crystal; space group; system; theory; thermopower at 300 K for electron doping of 10²⁰ cm⁻³ within the constant scattering time approximation [μV K⁻¹]; electron m*_cond at n = 10²⁰ cm⁻³ and 300 K [m_e]; Fermi surface complexity factor at 300 K for an electron concentration of 10²⁰ cm⁻³; (S²σ)_max for electron doping (CRTA, τ = 10 fs, T = 300 K) [μW/(cm K²)]; maximum n-type power factor along the best axis at 300 K (τ = 10 fs) [μW/(cm K²)]; ratio of the maximum n-type power factor along the best axis to the worst-axis power factor at the same carrier concentration and 300 K
Cu2MgSnTe4; I-42m, #121; temperature: 300, bands: hse06, doping: 20; Boltzmann transport at a constant relaxation time (r2SCAN's bands fitted to HSE06's, with spin-orbit coupling); -74; 0.33; 2.1; 5.4; 6.1; 1.5